DFT results

At the r2SCAN level, Li2MgBi [F-43m] shows a ΔE$_{f}$ of -0.3 eV per atom.

At the r2SCAN level, Ruddlesden-Popper barium orthoplumbate [I4/mmm] shows a ΔE$_{f}$ of -2.2 eV per atom.

According to r²SCAN+rVV10, silver hexachlororhenate (Ag$_{2}$ReCl$_{6}$) [I4/m] has a ΔE$_{f}$ of -0.7 eV per atom.

At the r²SCAN+rVV10 level, BaO$_{2}$·2H$_{2}$O [Cmm2] shows a ΔE$_{f}$ of -1.4 eV per atom.

According to HSE06, Cs$_{2}$Li$_{3}$GaO$_{4}$ [Ibam] has a ΔE$_{f}$ of -1.8 eV per atom.

According to r2SCAN, YbBe$_{2}$P$_{2}$ [P$\bar{3}$m1] (non-spin-polarized) has a ΔE$_{f}$ of -0.9 eV per atom.

At the HSE06+D3 level, KAuTe [P63/mmc] shows a ΔE$_{f}$ of -0.7 eV per atom.

According to r²SCAN+rVV10, CsAs$_{4}$O$_{6}$Cl [R3m] has a ΔE$_{f}$ of -1.5 eV per atom.

At the r2SCAN level, Ca$_{3}$Fe$_{8}$Ge$_{2}$As$_{6}$ [Amm2] shows a ΔE$_{f}$ of -0.4 eV per atom.

According to r²SCAN+rVV10, Cu$_{2}$GaSe$_{2}$I [Cmc2$_{1}$] has a ΔE$_{f}$ of -0.4 eV per atom.

At the r2SCAN level, KBa$_{2}$Ta$_{3}$O$_{10}$ [Amm2] shows a ΔE$_{f}$ of -3.2 eV per atom.

According to r2SCAN, lithium gallium hydride (LiGaH$_{4}$) [Pmn2$_{1}$] has a ΔE$_{f}$ of -0.1 eV per atom.

At the r2SCAN level, KCu$_{3}$Te$_{2}$ [C2/m] shows a ΔE$_{f}$ of -0.4 eV per atom.

At the r2SCAN level, ordered Cs$_{1.5}$Rb$_{0.5}$O [Pm] shows a ΔE$_{f}$ of -1.0 eV per atom.

At the r2SCAN level, Na$_{2}$MnTeO$_{6}$ [R3] shows a ΔE$_{f}$ of -1.7 eV per atom.

At the r2SCAN level, K$_{6}$Tl$_{2}$Pb$_{7}$ [P1] shows a ΔE$_{f}$ of -0.3 eV per atom.

According to r2SCAN, ZnVO3 [Cmcm] has a ΔE$_{f}$ of -2.2 eV per atom.

At the r²SCAN+rVV10 level, arsenic trioxide (As$_{2}$O$_{3}$) [C2] shows a ΔE$_{f}$ of -1.3 eV per atom. Measurements on As2O3 (phase not stated) find a formation enthalpy of -156.4 kcal/mol (298 K).

According to r2SCAN, HfMn6Sn5Sb [P-6m2] has a ΔE$_{f}$ of -0.1 eV per atom.

According to r2SCAN, PaHfSe$_{4}$ [P2/m] has a ΔE$_{f}$ of -1.5 eV per atom.

At the r2SCAN level, BaGa2 [Imma] shows a ΔE$_{f}$ of -0.5 eV per atom.

According to r2SCAN, CsGaTe$_{2}$ [I$\bar{4}$2d] has a ΔE$_{f}$ of -0.8 eV per atom.

According to PBEsol, AuScO2 [P63/mmc] has a ΔE$_{f}$ of -2.3 eV per atom.

At the HSE06 level, TlScSe$_{2}$ [R$\bar{3}$m] shows a ΔE$_{f}$ of -1.4 eV per atom.